Calculated properties

According to PBEsol, W7Ta in P-4m2 has an enthalpy of formation of 0.06 eV atom⁻¹.
According to PBEsol, BiBa4Sb in Cmcm, no. 63 has an enthalpy of formation of -0.83 eV atom⁻¹.
As measured, MgS (Fm-3m) has a formation enthalpy of -347 kJ/mol (298 K). At the MACE-MPA-0 (machine-learned potential) level, wurtzite MgS (started as Cmc21) shows an enthalpy of formation of -1.43 eV atom⁻¹.
At the PBE level, Cd8S7Se in P3m1 (remark: doubtful: it includes the strain energy of another functional's geometry) shows an enthalpy of formation of -0.59 eV atom⁻¹.
According to PBEsol, RhMn4Li7O12 in C2, no. 5 has an enthalpy of formation of -1.87 eV atom⁻¹.
At the rSCAN level, CaLiHSiO4 in P2_1, no. 4 (remark: doubtful: it includes the strain energy of another functional's geometry) shows an enthalpy of formation of -2.71 eV atom⁻¹.
At the revPBE level, Ru2BaP2 in I4/mmm, no. 139 shows an enthalpy of formation of -0.96 eV atom⁻¹.
According to PBE, PbSi2C2Sn in Imm2, no. 44 has an enthalpy of formation of 0.24 eV atom⁻¹.
According to PBE, HfPbNSb in P3m1, no. 156 (remark: doubtful) has an enthalpy of formation of -0.53 eV atom⁻¹.
At the r2SCAN level, CrNaK3Cl6 in R-3m, no. 166 shows an enthalpy of formation of -1.91 eV atom⁻¹.
At the PBE level, HfAl2PbO6 in P4/mmm, no. 123 shows an enthalpy of formation of -2.44 eV atom⁻¹.
According to LDA, Al6PAs5 in Cm, no. 8 (remark: doubtful: it includes the strain energy of another functional's geometry) has an enthalpy of formation of -0.52 eV atom⁻¹.
At the PBE level, Pb2ZrNbO6 in P4/mmm shows an enthalpy of formation of -2.34 eV atom⁻¹.
According to LDA, ZrHfCN in R3m, no. 160 (remark: doubtful: it includes the strain energy of another functional's geometry) has an enthalpy of formation of -1.61 eV atom⁻¹.
According to PBE, AuCaAs in P6_3/mmc, no. 194 (remark: doubtful: it includes the strain energy of another functional's geometry) has an enthalpy of formation of -0.87 eV atom⁻¹.
At the BLYP level, Hg2SSe in Amm2 (remark: doubtful: it includes the strain energy of another functional's geometry) shows an enthalpy of formation of -0.07 eV atom⁻¹.